compound; symmetry; case; method; remark; result
NbWS2Se2; -; sheet; DFT-r2SCAN; doubtful; DOS within ~0.4 eV of E_F 0.444 states/eV per atom
ordered LuSe0.25S0.75; Pm-3m, #221; -; DFT-r2SCAN; -; "DOS within ~0.4 eV of E_F 0.388 states/eV per atom; polycrystalline shear modulus in the Voigt-Reuss-Hill approximation 43.49 GPa; E_Hill 114.8 GPa; highest Gamma-point phonon wavenumber of the calculated cell 277.4 1/cm; mixing energy relative to LuS and LuSe in the Fm-3m structure 22.17 meV per atom"
Nb2MoN3; P-6m2, #187; neutral niobium antisite on the molybdenum site (Nb_Mo), supercell size: 24 atoms; DFT-PBE; -; DOS within ~0.4 eV of E_F 0.242 states/eV per atom
Ta4NbC5; C2/m; neutral H interstitial, 30-atom cell; DFT-PBEsol; -; DOS within ~0.4 eV of E_F 0.311 states/eV per atom
elemental iron; I4/mmm, #139; nickel on a lattice site (Ni_Fe), 12.5% Ni doping, +3% biaxial strain in the (001) plane; DFT (LDA); -; "DOS within ~0.4 eV of E_F 1.112 states/eV per atom; spin polarization ratio near the Fermi energy -11.85 %; total magnetization of the cell 17.42 μ_B; maximum spin magnetic moment on a single atom 2.466 μ_B"
Si5C4Ge; Cm; P substituting for Si (site 2 of 5), 1 in 15; DFT-PBE; -; DOS within ~0.4 eV of E_F 0.137 states/eV per atom
CuGaAl4O8; F-43m, #216; -; DFT-PBE; -; DOS within ~0.4 eV of E_F 0.059 states/eV per atom
PdNi5; C2/m, #12; -; DFT-PBEsol; -; "DOS within ~0.4 eV of E_F 1.486 states/eV per atom; spin polarization ratio near the Fermi energy -65.91 %; maximum spin magnetic moment on a single atom 0.739 μ_B"
Ta2F; Fmmm, #69; carbon substituting for fluorine (C_F), sublattice concentration 1/12; DFT-PBEsol; -; DOS within ~0.4 eV of E_F 0.677 states/eV per atom
Hf2CSn MAX phase; P63/mmc; Y substituting for Hf, 25% Y; DFT-PBE; -; DOS within ~0.4 eV of E_F 0.336 states/eV per atom
GaAlNAs; P3m1, #156; -; r2SCAN+SOC; -; DOS within ~0.4 eV of E_F 0.108 states/eV per atom
WVSe2Te2; P-6m2, #187; neutral selenium interstitial (Se_i), supercell size: 24 atoms; vdW-DF-C09; -; "DOS within ~0.4 eV of E_F 0.416 states/eV per atom; spin polarization ratio near the Fermi energy -9.72 %; total magnetization of the cell 1.142 μ_B; maximum spin magnetic moment on a single atom 0.617 μ_B"
MoRuN2; P63/mmc, #194; neutral missing nitrogen atom (v_N), supercell size: 32 atoms; DFT-PBEsol; -; DOS within ~0.4 eV of E_F 0.672 states/eV per atom
Ti4AlCN2; P3m1, #156; manganese substituting for titanium (Mn_Ti) (site 6 of 8), dopant: Mn, 12.5%; LAK; doubtful; DOS within ~0.4 eV of E_F 0.472 states/eV per atom
CoNi3Si8; Cmmm; Ge substituting for Si (next to 2 Co, 2 Ni and 6 Si), 6.25% Ge; DFT (LDA); -; DOS within ~0.4 eV of E_F 0.209 states/eV per atom
Zn3Si2GeS9; -; free-standing 2D crystal; DFT (LDA); -; DOS within ~0.4 eV of E_F 0.201 states/eV per atom
CoAg3Al6; P3m1, #156; cadmium substituting for aluminum (Cd_Al) (next to 1 Co), sublattice concentration 1/18; optB88-vdW; -; DOS within ~0.4 eV of E_F 0.235 states/eV per atom
In2NAs; R3m, #160; neutral missing arsenic atom (v_As), supercell size: 52 atoms; DFT-PBEsol; -; DOS within ~0.4 eV of E_F 0.168 states/eV per atom
Pt2ZnCoO4; P2/m, #10; nitrogen substituting for oxygen (N_O) (next to 1 Co, 1 Pt and 2 Zn), sublattice concentration 1/16; DFT-PBEsol; doubtful; DOS within ~0.4 eV of E_F 0.508 states/eV per atom
HfWTi2O8; Cmm2; -; DFT-PBEsol; -; "DOS within ~0.4 eV of E_F 0.417 states/eV per atom; spin polarization ratio near the Fermi energy 28.39 %; maximum spin magnetic moment on a single atom 0.323 μ_B"
NbSSe; -; free-standing 2D crystal; DFT-PBEsol; doubtful: the average over energy may be far from the value at the Fermi level itself, and can even change the other way; DOS within ~0.4 eV of E_F 0.688 states/eV per atom
Ta2SiC; P4/mmm, #123; -; DFT-r2SCAN; -; "DOS within ~0.4 eV of E_F 0.428 states/eV per atom; polycrystalline shear modulus in the Voigt-Reuss-Hill approximation 126.5 GPa; E_Hill 319.1 GPa; mixing energy relative to TaC and TaSi in the Fm-3m structure 449.6 meV per atom; ν_H 0.261; speed of sound (longitudinal, polycrystalline) 5.726 km/s"
Li11Mg; P-6m2; neutral Li vacancy (site 2 of 6), 48-atom cell; WC; -; DOS within ~0.4 eV of E_F 0.458 states/eV per atom
Pt2Cd3InZn2; I4mm, #107; -; DFT-PBE; -; DOS within ~0.4 eV of E_F 0.297 states/eV per atom